compound  space group  case  functional  electron affinity (EA) [eV]
Ga5PAs4(100) surface  Imm2  7.9 Å film  HSE06@PBE  3.71
MgCuP(001) surface  P4/nmm  12.2 Å film  DFT-PBEsol  2.81